First-principles data

crystal  symmetry  case  functional  remark  result
interstitial In impurity in hydrogenated silicon carbonitride dielectric (amorphous SiCN:H, [H] = 21 at.%)  -  charge +3, Fermi level at mid-gap, mean over cells' lowest sites  r2SCAN+rVV10 on r2SCAN geometries  not checked against measurements; the glass is a bond-switching model; the guest binds to a flaw of the glass in some cells; the glass settled further in some cells  solution energy (against bulk In) 3.76 eV; solution energy (against a free In atom) 1.11 eV
orthorhombic TiSi₂  Cmcm, No. 63  B bound to the Ti vacancy, B next to 3 Si and 3 Ti, host Si displaced off the lattice sites, including the vacancy's formation, B taken from α-rhombohedral B, removed Ti referred to the pure element  r²SCAN  not checked against measurements  solution energy (without zero-point energy) 4.47 eV
hexagonal NbSi₂  P6₂22, No. 180  chromium-for-niobium substitution  PBEsol on r2SCAN geometries  not checked against measurements  solution energy (against bulk Cr and bulk Nb) 1.29 eV
one excess Ni atom in amorphous Si-rich silicon nitride (SiN) hydrogenated to 13 at.% H  -  charge 0, mean over cells' lowest sites  r2SCAN+rVV10 on r2SCAN geometries  not checked against measurements; the glass is a bond-switching model; the glass settled further in some cells  solution energy (against bulk Ni) 0.75 eV; solution energy (against a free Ni atom) -4.09 eV